Simulation summary

At the DFT (r2SCAN) level, stannite CuZn2InS4 (I-42m) shows a lattice thermal conductivity in its best direction at 300 K by the Boltzmann equation in r2SCAN of 13.61 W/(m K).
At the DFT (r2SCAN) level, dysprosium orthoarsenate (No. 141) shows a lattice thermal conductivity in its best direction at 300 K by the Boltzmann equation in r2SCAN of 12.97 W/(m K).